DFT results

With RPBE on r2SCAN+rVV10 geometries, we obtain for single Pb atom on freestanding 1H-WS2 monolayer with two adjacent S vacancies in the top S layer (remark: not checked against measurements; assumes that the spin changes freely) a crossing barrier from the upper face to the lower face, with the landed adatom as initial state of 6.99 eV and an out-of-plane diffusion barrier across the sheet from the bottom side, from the landing site of 5.66 eV. With RPBE on r2SCAN+rVV10 geometries, we obtain for one Hf atom on free-standing monolayer 1H-MoTe2 with one Te vacancy in the upper face (remark: not checked against measurements; assumes that the spin changes freely; leaving the opening costs more) a crossing barrier from the upper face to the lower face, with the landed adatom as initial state of 2.50 eV and an out-of-plane diffusion barrier across the sheet from the bottom side, from the landing site of 2.45 eV. Calculations on one Cd adatom on free-standing monolayer 1T-PtSe2 with one Pt vacancy with HSE06+rVV10 on r2SCAN+rVV10 geometries (remark: not checked against measurements; may not be converged; a trap on the path costs more to leave; from below, a trap on the path costs more to leave; leaving the opening costs more; this method shows no barrier at that structure) yield a crossing barrier from the upper face to the lower face, with the landed adatom as initial state of -0.16 eV. Calculations on one Mn atom on free-standing monolayer h-BN with a single B vacancy, at 4% biaxial tension with RPBE on r2SCAN+rVV10 geometries (remark: not checked against measurements; leaving the opening costs more) yield a permeation barrier across the sheet, referenced to the landing site of 0.30 eV. Calculations on isolated Nb atom on substrate-free 1T-PtSe2 single layer with a cross-layer Se vacancy pair on nearest-neighbour top and bottom sites with r2SCAN+rVV10 (remark: not checked against measurements; may not be converged; a trap on the path costs more to leave) yield a permeation barrier across the sheet, referenced to the landing site of 0.97 eV.